Simulation summary

| formula | theory | remark | transition-state energy relative to the separately adsorbed reactants [eV] |
|---|---|---|---|
| conversion of adsorbed CCHCHCHCHCC and adsorbed oxygen into adsorbed CCHCHCCHCC and adsorbed OH on Ru(10-15) | optB88-vdW//rev-vdW-DF2 | the same calculation in rev-vdW-DF2 missed its lab check; the barrier may be far too high, as the path may not begin at the reactant's lowest pose | 1.67 |
| conversion of adsorbed CH₂CH(CH)O and adsorbed oxygen into adsorbed CH₂CH(C)O and adsorbed OH on Mo(111) | RPBE//rev-vdW-DF2 | - | 1.03 |